r²SCAN+U predicts that rhombohedral TcFe2CoO6 (#146) has a rigidity modulus of 82 GPa and a Young's modulus of 218 GPa.
DFT-PBEsol predicts that the (001) face of tetragonal Pd5MgTe2 (#139) has a surface energy per unit area of 0.1 J/m².
r²SCAN+rVV10 gives trigonal BiPb3Te2 (#164) a bulk modulus B of 44 GPa.
DFT-r2SCAN gives the (10-10) face of hexagonal ReW2C3 (#190) a surface energy per unit area of 3.7 J/m².